DFT results

With DFT (PBEsol), we obtain for a (110)-oriented film of AuIn (about 8 Å thick, with Ag for the outermost Au) a work function φ of 4.35 eV.
Calculations on a (100)-oriented film of NbAsP (about 8 Å thick (on the ordered crystal's own axes), with Sb for the outermost As) with DFT (r2SCAN) yield a work function φ of 3.85 eV.